Calculated properties

## bare (10-10) face of AlN, surface Al atom (bonded to 3 N, and to Cl of the adsorbate; level with the adsorbate-free surface's top heavy atom; Al-N 1.78 to 1.90 Å, Al-adsorbate Cl 2.29 Å; one of 2 alike) beside intact adsorbed TaCl5, coverage 1.08 per nm²
PBEsol ΔSCF on r2SCAN+rVV10 geometries results
remark: its lab check passed, but had no case like this; partly dissociated, with a bond stretched by over 18%; at best metastable, as a reacted form is lower
Al 2p3/2 binding energy shift relative to the substrate peak: 0.33 eV

## bare α-Al2O3(0001), surface Al atom (bonded to 3 O, and to F of the adsorbate; 0.3 Å above the adsorbate-free surface's top heavy atom; Al-O 1.71 to 1.74 Å, Al-adsorbate F 1.78 Å) beside intact adsorbed SF4, coverage 0.73 per nm²
HSE06 ΔSCF on r2SCAN+rVV10 geometries results
remark: its lab check passed, but had no case like this; partly dissociated, with a bond stretched by over 18%; at best metastable, as a reacted form is lower
Al 2p3/2 binding energy shift relative to the substrate peak: 0.01 eV